First-principles data

- wet-etch step in which liquid water breaks the Si-H bond of the silicon model cluster Si(SiH3)3-H, direct reaction in pure water with 6 more waters included explicitly, no intermediate adduct: ωB97M-V/SMD//B3LYP-D4 (remark: this method missed its lab check) contribution of the gas-phase electronic energy to Δ‡G at T = 25 °C 141.1 kJ mol⁻¹, implicit solvation contribution to the free energy barrier at 25 °C -39.6 kJ mol⁻¹, zero-point component ΔE_ZPE of the Gibbs activation energy at 25 °C -9.0 kJ mol⁻¹, thermal enthalpy term in the activation free energy at 25 °C -1.1 kJ mol⁻¹, activation entropy term −TΔS‡ at 25 °C 50.3 kJ mol⁻¹
- the gas-phase protolysis TaCl3I2 + HI → TaCl2I3 + HCl: PBE0-D3(BJ)//ωB97X-D3(BJ) (remark: the same calculation in ωB97M-V missed its lab check on transition metals' reaction enthalpies) ΔH_rxn at 298 K 8.8 kJ mol⁻¹
- O_i defect in amorphous In-Zn oxide, cation ratio In:Zn = 5:1, where, in charge state 0, a peroxide bond joins an O lying 2.26 and 2.33 Å from two In atoms to an O lying 2.06 Å from Zn and 2.29 and 2.36 Å from two In atoms: HSE06 (relaxed in HSE06) (remark: a learned potential made the glass; not checked against measurements, and a related check on crystals missed; the RPA puts such levels lower in energy; one site in one model; includes a lasting rearrangement of the glass) trap depth E_c − E_t (0/2-) 0.55 eV
- initially bare ZrN(100), after adsorbing 2.4 S per nm², 0.84 nm² cell: r2SCAN+rVV10 average Bader charge, before surface modification, on surface Zr atoms that receive 1 added S 1.99 e, avg. Bader partial charge, surface Zr carrying 1 added S, after modification 2.13 e, starting mean length of the surviving Zr–N back bonds at surface Zr to which 1 added S will be bonded 2.268 Å, average length of the unbroken Zr–N back bonds after surface modification, for surface Zr atoms with 1 added S attached 2.339 Å
- a perfect crystal of hcp Ru, pulled normal to (10-13) at 0 K with the lateral lattice held and no shear, in its smallest cell, which allows no slip, tension positive: r²SCAN normal stress σ at a strain of 13.5% 39.2 GPa, normal stress σ at a strain of 15% 37.5 GPa, normal stress σ at a strain of 18% 35.0 GPa, normal stress σ at a strain of 21% 33.5 GPa
- ferroelectric orthorhombic HfO2, cobalt interstitial: DD-RSH-CAM (remark: a lower state may be missing; less sure for a partly filled d or f shell; a charge may not be stable; this method missed its lab check) trap level E_t − E_v (2-/3-) 6.91 eV, trap depth E_c − E_t (2-/3-) 0.21 eV
- amorphous Ga-Zn oxide (Ga:Zn = 1:5), O atom (neighbours Zn at 1.88 Å (which has 4 O), Zn at 1.90 Å (4 O), Zn at 1.90 Å (4 O)), defect-free, quenched sample 5, 1 eV broadening, energy scale calibrated to ZnO's measured peak: r2SCAN with a full core hole (remark: such values missed their lab check; a learned potential made the glass) O K-edge absorption threshold (taken at a cross-section of 0.25 Mb) 531.51 eV, normalized first moment of the O K-edge XAS spectrum over 528–548 eV 538.80 eV, O K-edge XAS peak position (1st of 3 peaks) 534.6 eV, E_peak (O K-edge XAS, 2nd of 3 peaks) 538.5 eV, O K-edge XANES peak position (peak 3 of 3) 546.8 eV
- cubic In2O3, carbon dopant on an oxygen site neighboring a tin dopant on an indium site, defect charge 0, S = 1/2, In position (6 × O, d_avg = 2.18 Å), ~C1 point symmetry: HSE sum of C atomic spin populations 0.71 electrons, sum of In atomic spin populations 0.07 electrons, sum of O atomic spin populations 0.22 electrons, sum of Sn atomic spin populations 0.00 electrons
- reaction CH3COOH + SiF3(OSiH3) → SiF3(OC(O)(CH3)) + SiH3(OH) in aqueous solution, 1 M in pure H2O, no dissociation, no explicit solvent waters: DLPNO-CCSD(T)/CBS//B3LYP-D4 plus ωB97M-V/SMD solvation (remark: checked against only a few measurements) reaction Gibbs energy Δ_rG at 25 °C 42.2 kJ mol⁻¹
- α-Al2O3 (space group R-3c), Ru on Al's site, charge +2, spin 3/2, about C3 symmetry, nucleus: Al with 6 O at 1.82 to 2.05 Å, 3.6 Å from the atom with the most spin, mean of 3 alike: r2SCAN on HSE06 geometries ²⁷Al nuclear quadrupole coupling constant (NQCC) 3.85 MHz, spin density integrated over the atom's Voronoi cell 0.004 electrons
- ZnTe (F-43m) with N on 1.56% of the Te sites (2.8×10²⁰ cm⁻³), periodic array of neutral dopants, at the undoped r2SCAN+rVV10 lattice, no spin-orbit coupling: LAK on r2SCAN geometries (remark: not checked against measurements) depth of the Fermi level below the VBM (pristine host, same hole density, compensating jellium) 0.102 eV
- cubic GaP, tin dopant on a phosphorus site, charge q = +1, electron spin 1, symmetry ≈ C_3v: DD-PBE0 on HSE06 geometries (remark: the ground state is unsure) sum of Ga atomic spin populations 0.58 electrons, sum of P atomic spin populations 0.91 electrons, sum of Sn atomic spin populations 0.50 electrons
- a 6-atom Zn cluster on bare tetragonal W2N(001), of the β-Mo2N type, unreacted with the surface: RPBE (remark: the same calculation in r2SCAN+rVV10 missed its lab check; the surface is metastable, as it has a lower form) E(heaped or upright) − E(flat-lying) 0.66 eV
- one Cl atom on free-standing monolayer h-BN with a four-atom hole (one N and its three neighbours) whose 6 rim atoms are replaced by O, where it lands: r2SCAN+rVV10 wavenumber of the guest's highest vibration in the harmonic approximation (sheet immobilised) 106 1/cm
- F out-diffusion at the Si/Ti-terminated Ti5Si3(0001) surface, F coverage 4.2 nm⁻² (2 per cell), least strongly bound atom, lowest-energy site at depth 2.15–4.3 Å → lowest-energy subsurface site at depth ≤ 2.15 Å, others stay on the surface: BEEF-vdW + harmonic transition-state theory on rescaled rev-vdW-DF2 geometries and vibrations (remark: not checked against measurements) log10 k (k in s⁻¹) at 200 °C -11.0, log10 k (k in s⁻¹) at 300 °C -6.9, log10 k (k in s⁻¹) at 400 °C -4.0
- hexagonal BN, boron-on-nitrogen antisite defect neighboring a vacancy on the nitrogen sublattice, at the measured lattice, charge 0, spin 1/2, about Cs symmetry, nucleus: B with 1 N at 1.49 Å and 1 B at 1.63 Å, 1.63 Å from the atom with the most spin: PBEsol on HSE06 geometries isotropic ¹¹B hyperfine coupling constant 11.1 MHz, ¹¹B anisotropic hyperfine constant b (A∥ = a + 2b) 11.9 MHz, spin density integrated over the atom's Voronoi cell 0.216 electrons